First-principles data

Compound & Space group & System & Method & net spin magnetization summed over all As sites [electrons] & net spin magnetization summed over all Ga sites [electrons] & net spin magnetization summed over all N sites [electrons] \\
\hline
zinc-blende GaAs & F-43m & Ga on As's site next to N on As's site, charge +1, spin 1/2, about C1 symmetry & HSE06 & 0.37 & 0.63 & 0.00 \\